Simulation summary

With r²SCAN, we obtain for a Ga atom (neighbours O at 1.81, 1.83 and 1.83 Å; nearest metal In at 3.02 Å; 2.05 Å from the defect) at an O vacancy (charge +1; the missing O was bonded to 2 In, 1 Ga and 1 Zn; nearest metals Ga at 2.1 Å, In at 2.1 Å, Zn at 2.6 Å, In at 2.6 Å and Zn at 3.5 Å) in amorphous InGaZnO4 of low density (4.75 g/cm³) (remark: a learned potential made the glass; this form is never the stable one in HSE06) a net s spin on the atom (in its PAW sphere) of 0.031 electrons, a net p spin on the atom (in its PAW sphere) of 0.033 electrons and a net d spin on the atom (in its PAW sphere) of 0.013 electrons.